Calculated properties

DFT-PBEsol run on Ga1 Li2 [#63], Ge replacing Ga, 1 in 12 finished: cell length a = 4.478 Å, b-axis lattice constant = 9.491 Å, c = 4.302 Å, mean dopant–neighbour distance over the 14 closest atoms = 2.872 Å, relative change in mean atomic volume = -0.478 %
DFT-PBEsol run on ordered Hf0.25Zr0.75 [#194], (0001) slab, 7.6 Å film finished: surface energy σ = 1.8 J m⁻²
DFT-PBEsol run on ordered Sc0.5Al0.5N [#59], (0 1 0) slab, 8.7 Å film finished: ⟨dNN⟩ = 2.079 Å, slab thickness between the outermost nuclei = 6.569 Å, min. internuclear distance = 2.036 Å
DFT-PBE run on Ag1 Al1 [#123], neutral vacant Ag site (next to 8 Ag and 4 Al), 24-atom cell (remark: doubtful) finished: DOS near EF (about ±0.4 eV) = 0.327 states/eV per atom
PBE+D3(BJ) run on As1 I6 Sb1 [#146] finished: cell length a = 7.249 Å, c = 20.16 Å, density ρ = 5.204 g/cm3, ⟨dNN⟩ = 2.889 Å, average interlayer spacing = 6.718 Å
DFT-PBE run on In2Al5Ga [Fmmm] finished: E_f = 0.1 eV per atom
DFT-PBE run on ordered Ga0.6Al0.4Sb [#160], (11-20) slab, 6.6 Å film finished: ⟨dNN⟩ = 2.685 Å, slab thickness between the outermost nuclei = 4.922 Å, min. internuclear distance = 2.670 Å
DFT-PBEsol run on ordered PtGe0.25Si0.75 [#6], In replacing Si (site 3 of 3), 16.7% In finished: DOS near EF (about ±0.4 eV) = 0.253 states/eV per atom
DFT-PBEsol run on Cd1 O6 Ta1 V1 [#8] (remark: doubtful: the cell and its end members may not have kept one structure) finished: ΔE_mix vs. C2/m CdV2O6 and C2/m CdTa2O6 = 13.58 meV atom⁻¹
PET-OMat-S+D3(BJ) (machine-learned potential) run on PbCdTe2 [R3m], sheet, 1 layer finished: energy of cleavage = 0.3 J m⁻²
DFT (r2SCAN) run on cobalt ditelluride, (010)-cut slab, about 9 Å thick, with Se for the outermost Te finished: calculated band gap = 0.0 eV
DFT (r2SCAN) run on TaN, (11-20) film, about 10 Å thick finished: work function φ = 4.6 eV
DFT (r2SCAN) run on C5 Ta4 Zr1 [#12], (1 0 0) slab, 9.1 Å film finished: work function φ = 4.5 eV [measured: Ta0.8Zr0.2C (alloy): work function 4.01 eV (polycrystal, 1800 K, effective work function for A = 120 A/cm2/K2, vacuum hot-pressed, thermionic emission)]
PBE+D3(BJ) run on ordered In0.5Ga0.5S [#187], neutral vacant In site, 32-atom cell finished: mean outward displacement of first-shell atoms from the defect site = -0.380 Å, largest displacement of a host atom = 1.632 Å
DFT-PBEsol run on ordered InP0.25Sb0.25As0.5 [#25] finished: V/N = 29 Å³ per atom
DFT-PBEsol run on PdTeSe [P3m1], (11-20) surface, 9.9 Å film finished: work function φ = 4.7 eV
PW91 run on Au1 In1 Sn1, (110)-cut slab, about 9 Å thick (remark: doubtful) finished: DOS near EF (about ±0.2 eV) = 0.508 states/eV per atom
DFT-PBEsol run on rock-salt scandium mononitride, O replacing N, 1 in 16 finished: cell length a = 4.467 Å, mean dopant–neighbour distance over the 6 closest atoms = 2.268 Å, relative change in mean atomic volume = -0.340 %
r2SCAN+D4 run on antimony(III) selenide [#62], nanosheet, 2 layers finished: energy of cleavage = 0.4 J m⁻²
DFT-PBE run on YScInN3 [Imm2], (010) surface, 7.1 Å film finished: ionization potential = 3.9 eV
r2SCAN+rVV10 run on Cl4 Mn1 Zn1 [#12], nanosheet, 2 layers finished: electron affinity χ = 4.0 eV
DFT-PBEsol run on Rb4GeS4 [P-43m] finished: cell length a = 6.561 Å
DFT-PBE run on gallium orthotantalate [#26], (0 1 0) slab, 15.0 Å film finished: ⟨dNN⟩ = 1.954 Å, slab thickness between the outermost nuclei = 14.25 Å, min. internuclear distance = 1.934 Å
hybrid DFT (HSE06) run on C4 Si3 Ti1 [#156], (11-20) slab, 7.8 Å film finished: ionization potential = 5.3 eV